First-principles data

At the PBE+D3(BJ) level, MnC2O6 (#14) (under biaxial strain of +2.4% in the (001) plane, other dimensions fixed) shows a net moment of 0.33 μB per atom.
According to LDA, ordered TiSi0.75Ge0.25 (#69) has a density of states within about 0.2 eV of the Fermi level of 0.609 states/eV per atom.
At the SevenNet-l3i5+D3(BJ) (machine-learned potential) level, Sn2GeSiO8 (#65) (ε = +1.5% along [010], all other strain components zero) shows an energy relative to the unstrained cell of 3.168 meV/atom and a uniaxial stress, positive in tension of 6.313 GPa.
At the LDA level, InCuS2 (#156) shows a lowest optical phonon at the zone centre (negative if imaginary) of 37.53 cm⁻¹.
At the PBE+D3(BJ) level, GaCuCl4 (#10) (remark: doubtful) shows a hole mass (harmonic mean over directions) of 5.091 m_e.
At the PBE level, Fe2BiTiO6 (#146) (pressure: 9 GPa) shows a density of states within about 0.2 eV of the Fermi level of 0.733 states/eV per atom and a largest spin moment on one atom of 3.520 μB.
At the MACE-MPA-0 (machine-learned potential) level, Hg2O (#224) (pressure: 2 GPa) shows a volume of 23.2 Å³ per atom.
At the r2SCAN+D4 level, InSe (#216) shows a volume of 34.2 Å³ per atom.
According to GFN1-xTB (tight binding), NbSi3C4 (#115) has a bulk modulus of 170 GPa.
At the PBEsol level, Y2La4O9 (#12) (under biaxial strain of -2.25% in the (100) plane) shows a computed band gap of 3.60 eV.
According to revPBE, ScInN2 (P-4m2) has a lowest optical phonon at the zone centre (negative if imaginary) of 158.2 cm⁻¹.
According to PBEsol, AuRbSe (#63) (under biaxial strain of +4.5% in the (001) plane, other dimensions fixed) has a mean electronic relative permittivity of 4.487 and a long-wavelength refractive index (mean over directions) of 2.118.